Crystal & System & Functional & Remark & Result \\
\hline
carbon replacing silicon at the interface between ZrSi$_{2}$(010) and Si(001) & 0.42·10¹⁴ at./cm² & r²SCAN & another sort of site lies lower; an idealized interface; this method failed its lab check & change in n-type Schottky barrier height (doped − undoped) 0.03 eV \\
MgTe(11-20) deposited on As$_{2}$Te$_{3}$(001) & - & r²SCAN+rVV10 & - & interfacial work of separation 0.23 J m⁻²; minimum interfacial distance 2.79 Å; interfacial dipole 0.34 eV \\
P-31c Ti3O(0001) on R-3m SnSb2Te4(0001) & - & r²SCAN+rVV10 & this method failed a lab check: work of separation & interfacial work of separation 1.77 J m⁻² \\
Co$_{2}$AlSi$_{2}$(0001) deposited on V$_{2}$AlC(0001) & - & r²SCAN+rVV10 & - & interfacial work of separation 4.49 J m⁻²; minimum interfacial distance 2.32 Å; work function difference (Co$_{2}$AlSi$_{2}$ minus V$_{2}$AlC) 0.11 eV \\
MgGeAs$_{2}$(110) deposited on AlGaAs$_{2}$(100) [zincblende (110)] & - & r²SCAN+rVV10 & - & interfacial work of separation 1.73 J m⁻²; minimum distance across the interface 2.41 Å; interfacial dipole -0.19 eV \\
S incorporated on As or P sites at the In$_{0.5}$Ga$_{0.5}$As/InP(001) heterojunction interface & 0.72·10¹⁴ at./cm² & r²SCAN & - & ΔE$_{seg}$ (InP bulk → interface) -0.04 eV; ΔE$_{seg}$ (In$_{0.5}$Ga$_{0.5}$As bulk → interface) -0.06 eV \\
Ni(111) bonded to NaCl(110) & - & r²SCAN+rVV10 & - & interfacial separation 2.46 Å \\
YNi$_{2}$(110) deposited on Sb$_{2}$Se$_{3}$(100) & - & r²SCAN+rVV10 & this method failed a lab check: work of separation & interfacial work of separation 2.55 J m⁻² \\
Cmcm ZrGe2(021) on R-3m RbLaSe2(0001) & - & r²SCAN+rVV10 with HSE06 band edges & this method failed a lab check: a barrier's change between two metals on one substrate & φ$_{Bn}$ 2.72 eV; φ$_{Bp}$ 0.15 eV \\
Sc3Si5 on diamond(111) & - & r²SCAN with HSE06 band edges & this method failed its lab check & φ$_{Bn}$ 4.25 eV; φ$_{Bp}$ 1.05 eV \\
H-terminated diamond(001)/PdPb$_{2}$ interface & - & r²SCAN with HSE06 band edges & this method failed its lab check & φ$_{Bn}$ 4.87 eV; φ$_{Bp}$ 0.43 eV \\
rhombohedral LaAlO$_{3}$(10-14) (distorted by relaxation) deposited on α-W(110) & - & r²SCAN+rVV10 & this method missed its lab check & bulk static dielectric constant of the film material along the film normal 26.4; ion-clamped dielectric constant of the film's bulk crystal perpendicular to the film plane 4.42 \\
ZnSnAs$_{2}$(100) deposited on BeTe(100), fit 2 & - & r²SCAN+rVV10 & - & interfacial work of separation 1.67 J m⁻²; minimum distance across the interface 2.23 Å; interfacial dipole -0.75 eV \\
SrF$_{2}$(110) deposited on SrRuO$_{3}$(100) & - & r²SCAN+rVV10 & an idealized interface; this method failed its lab check & clamped-ion inverse interface capacitance 3.3 m²/F; clamped-ion equivalent oxide thickness change ΔEOT 1.1 Å \\
InSb(100) deposited on Ag$_{2}$SiS$_{3}$(001) & - & r²SCAN+rVV10 & - & interfacial work of separation 0.89 J m⁻²; minimum interfacial distance 2.65 Å; interfacial dipole -0.11 eV \\
monolayer GaSe on Bi(01-12) & - & r²SCAN+rVV10 & - & ideal work of separation (unrelaxed) 0.290 J m⁻²; WF of the contact 4.160 eV; sheet-induced vacuum level shift -0.010 eV \\
YSi on Si(001), with segregated S & - & r²SCAN & - & interfacial energy 0.44 J m⁻² \\
Cu$_{3}$Au(111) bonded to Si$_{2}$N$_{2}$O(110) & - & r²SCAN+rVV10 & - & interfacial separation 1.77 Å \\
W$_{2}$C(101) deposited on AgAlTe$_{2}$(101) & - & r²SCAN+rVV10 & this method failed a lab check: work of separation & interfacial work of separation 2.12 J m⁻² \\
NdCd(100) deposited on HfSiO$_{4}$(101) & - & r²SCAN+rVV10 & this method failed a lab check: work of separation & interfacial work of separation 1.86 J m⁻² \\
P63/mmc Ti3Al(0001) on P63/mcm Ta5N6(0001) & - & r²SCAN+rVV10 & - & interfacial work of separation 2.64 J m⁻²; minimum interfacial distance 2.93 Å; work function difference (Ti$_{3}$Al minus Ta$_{5}$N$_{6}$) 0.16 eV \\
Nb$_{3}$Mn deposited on HfO$_{2}$ & - & r²SCAN & a learned potential made the glass & work function of the separated electrode 3.789 eV; work of separation W$_{sep}$ without relaxation 3.170 J m⁻² \\
GaAs/Al$_{0.8125}$Ga$_{0.1875}$As interface, coherently strained to (001)-oriented In$_{0.5}$Ga$_{0.5}$P & - & HSE06 + spin-orbit coupling & - & CBO (Al$_{0.8125}$Ga$_{0.1875}$As relative to GaAs) 0.213 eV; VBO (GaAs relative to Al$_{0.8125}$Ga$_{0.1875}$As) 0.485 eV; computed band gap E$_{g}$ of GaAs 1.283 eV; computed band gap E$_{g}$ of Al$_{0.8125}$Ga$_{0.1875}$As 1.981 eV \\
Fm-3m TiN(100) on I4/mmm Sr2TiO4(001) & - & r²SCAN+rVV10 & this method failed a lab check: work of separation & interfacial work of separation 0.89 J m⁻² \\
P4mm BaTiO3(110) on F-43m ZnSe(110) & - & r²SCAN+rVV10 with HSE06 band edges & - & VBO (BaTiO$_{3}$ relative to ZnSe) -2.60 eV; CBO (BaTiO$_{3}$ relative to ZnSe) -1.65 eV \\
PtSn$_{2}$(110) deposited on PtSe$_{2}$(0001) & - & r²SCAN+rVV10 & - & interfacial work of separation 0.54 J m⁻²; minimum interfacial distance 2.56 Å; work function difference (PtSn$_{2}$ minus PtSe$_{2}$) -0.37 eV \\
Sc5Pb3 on GaSb(001) & - & r²SCAN & - & interfacial energy -0.52 J m⁻² \\
Hf$_{0.7}$Ta$_{0.3}$O$_{1.84}$N$_{0.2}$–GaN interface & - & dielectric-dependent PBE0 & a learned potential made the glass & computed band gap of the dielectric 5.214 eV \\
F-terminated diamond(110)/NiB interface & - & r²SCAN with HSE06 band edges & this method failed its lab check & φ$_{Bn}$ 1.07 eV; φ$_{Bp}$ 4.23 eV \\
BaMoO$_{3}$(110) deposited on monoclinic Ga$_{2}$O$_{3}$(100) & - & r²SCAN+rVV10 & - & minimum interfacial distance 1.94 Å; interfacial dipole -1.14 eV \\
Co(0001) bonded to polar orthorhombic hafnia-type HfO$_{2}$(100) & - & r²SCAN+rVV10 & - & interfacial separation 1.53 Å \\
HoRh(110) deposited on Zr(10-11) & - & r²SCAN+rVV10 & - & interfacial work of separation 3.06 J m⁻²; minimum interfacial distance 2.55 Å; work function difference (HoRh minus Zr) -0.07 eV \\